P3Se2S2 in C2/m by r2SCAN meta-GGA => average volume per atom 22.7 Å^3/atom
Hf3As4 in C2/m by r2SCAN meta-GGA => average volume per atom 22.2 Å^3/atom
Pt2Ag in I4/mmm by PET-OMat-S (machine-learned potential) => average volume per atom 16.2 Å^3/atom
PdIn4 in I41/a by GGA-PBEsol => average volume per atom 22.6 Å^3/atom